Simulation summary

[r2SCAN+rVV10] bulk solid phase of HfF4 (C2/c), etch reaction HfF4(s) + 3 Hacnac(g) → HfF(acnac)3(g) + 3 HF(g) (acnac = 4-iminopent-2-en-2-olate): ΔE_overall per atom removed = 2.99 eV
[rev-vdW-DF2//r2SCAN+rVV10] (100)-oriented δ-ZnCl2 surface, reaction Zn* + 2 Cl* + Htfac(g) → Zn vacancy + ZnCl(tfac)(g) + HCl(g) (tfac = trifluoroacetylacetonate) at a top Zn atom (originally bonded to 4 Cl), surface unit cell of 1.82 nm² (remark: r2SCAN+rVV10 missed its lab check on which materials etch): ΔE_overall per atom removed = 2.46 eV
[rev-vdW-DF2//r2SCAN+rVV10] bulk solid phase of ZrF4 (C2/c), etch reaction ZrF4(s) + 4 H2O(g) → Zr(OH)4(g) + 4 HF(g) (remark: only r2SCAN+rVV10 has a lab check's verdict): ΔE_overall per atom removed = 4.19 eV
[HSE06-D3(BJ)//r2SCAN+rVV10] 5-fold site of α-AlF3(01-12), reaction Al* + 3 F* + 3 CH3COOH(g) → Al vacancy + Al(CH3COO)3(g) + 3 HF(g) at a top Al atom (originally bonded to 5 F), surface unit cell of 1.92 nm² (remark: r2SCAN+rVV10 missed its lab check on which materials etch): ΔE_overall per atom removed = 4.82 eV
[ωB97M-V//r2SCAN+rVV10] bulk NiF2 (P42/mnm), etch reaction NiF2(s) + CH3OH(g) → NiF(OCH3)(g) + HF(g) (remark: only r2SCAN+rVV10 has a lab check's verdict): ΔE_overall per atom removed = 3.67 eV
[RPBE//r2SCAN+rVV10] (10-14) MgCl2, reaction Mg* + 2 Cl* + 2 SMe2(g) → Mg vacancy + MgCl2(SMe2)2(g) at a top Mg atom (originally bonded to 5 Cl), surface unit cell of 1.56 nm² (remark: not checked against measurements): ΔE_overall per atom removed = 0.73 eV
[RPBE//r2SCAN+rVV10] fluorinated (110) surface of rutile SnO2 bearing 9.3 F atoms per nm², reaction Sn* + 4 F* + 4 CH3OH(g) → Sn vacancy + Sn(OCH3)4(g) + 4 HF(g) at a top Sn atom (originally bonded to 5 O and 1 F), surface unit cell of 1.29 nm² (remark: r2SCAN+rVV10 missed its lab check on which materials etch; sensitive to the slab's thickness): ΔE_overall per atom removed = 4.14 eV
[HSE06-D3(BJ)//r2SCAN+rVV10] bulk solid phase of Fe2O3 (R-3c), etch reaction 1/2 Fe2O3(s) + 3 CH3OH(g) → Fe(OCH3)3(g) + 1.5 H2O(g) (remark: only r2SCAN+rVV10 has a lab check's verdict): ΔE_overall per atom removed = 1.96 eV
[HSE06-D3(BJ)//r2SCAN+rVV10] clean α-Al2O3(0001), reaction Al* + 3 iPrOH(g) → Al vacancy holding 3 H + Al(OiPr)3(g) at a top Al atom (originally bonded to 3 O), surface unit cell of 1.37 nm² (remark: r2SCAN+rVV10 missed its lab check on which materials etch): ΔE_overall per atom removed = -0.26 eV
[ωB97M-V//r2SCAN+rVV10] MgF2(110), reaction Mg* + 2 F* + 2 HI(g) → Mg vacancy + MgI2(g) + 2 HF(g) at a top Mg atom (originally bonded to 5 F), 1.58 nm² cell (remark: r2SCAN+rVV10 missed its lab check on which materials etch): ΔE_overall per atom removed = 5.40 eV
[ωB97M-V//r2SCAN+rVV10] (111) BaF2, reaction Ba* + 2 F* + TMEDA(g) → Ba vacancy + BaF2(TMEDA)(g) (TMEDA = tetramethylethylenediamine) at a top Ba atom (originally bonded to 7 F), surface unit cell of 1.48 nm² (remark: not checked against measurements): ΔE_overall per atom removed = 4.92 eV
[RPBE//r2SCAN+rVV10] (111) SrF2, reaction Sr* + 2 F* + 2 PEt3(g) → Sr vacancy + SrF2(PEt3)2(g) at a top Sr atom (originally bonded to 7 F), surface unit cell of 1.29 nm² (remark: not checked against measurements): ΔE_overall per atom removed = 4.24 eV